Calculated properties

1. HfZr3Ge4 [Cm]: PBEsol theoretical energy gap 0.00 eV